DFT results

Task: estimate the transition-state theory on PBEsol result for Ag/Pd(111) (single adatom, B step, triangular microfacet) (remark: the same calculation in r2SCAN+rVV10 missed its lab check on barriers; the program warned about an electronic state; the prefactor is assumed, and may be tenfold off).
Answer: step-edge exchange rate per path for adatom descent at 25 °C 8900 s⁻¹, step-edge exchange rate per path for adatom descent at 100 °C 400000 s⁻¹, step-edge exchange rate per path for adatom descent at 250 °C 3e+07 s⁻¹ and step-edge exchange rate per path for adatom descent at 400 °C 3.3e+08 s⁻¹

Task: estimate the transition-state theory on RPBE with r²SCAN+rVV10's prefactor result for a single Rh adatom at a close-packed step of Au(100) (remark: the same calculation in r2SCAN+rVV10 missed its lab check on barriers; the adatom is metastable, as it's lower once it enters or rearranges the surface; functionals disagree on its spin; the prefactor is assumed, and may be tenfold off).
Answer: step-edge exchange rate per path for adatom descent at 25 °C 5.8e+07 s⁻¹, step-edge exchange rate per path for adatom descent at 100 °C 5.4e+08 s⁻¹, step-edge exchange rate per path for adatom descent at 250 °C 7e+09 s⁻¹ and step-edge exchange rate per path for adatom descent at 400 °C 2.9e+10 s⁻¹

Q: What does transition-state theory on RPBE with r²SCAN+rVV10's prefactor give for a single manganese adatom at a close-packed step of Pt(100) (remark: the same calculation in r2SCAN+rVV10 missed its lab check on barriers; the prefactor is assumed, and may be tenfold off)?
A: The step-edge exchange rate per path for adatom descent at 25 °C is 19 s⁻¹, the step-edge exchange rate per path for adatom descent at 100 °C is 3600 s⁻¹, the step-edge exchange rate per path for adatom descent at 250 °C is 1.4e+06 s⁻¹ and the step-edge exchange rate per path for adatom descent at 400 °C is 3.9e+07 s⁻¹.

Q: What does transition-state theory on r²SCAN+rVV10 with PBEsol's prefactor give for an isolated Ru adatom at the A step of stepped Hf(0001) (square microfacet) (remark: this method missed its lab check on barriers; the slab's magnetism may be an artefact; the prefactor is assumed, and may be tenfold off)?
A: The step-edge exchange rate per path for adatom descent at 25 °C is 4900 s⁻¹, the step-edge exchange rate per path for adatom descent at 100 °C is 290000 s⁻¹, the step-edge exchange rate per path for adatom descent at 250 °C is 3e+07 s⁻¹ and the step-edge exchange rate per path for adatom descent at 400 °C is 4e+08 s⁻¹.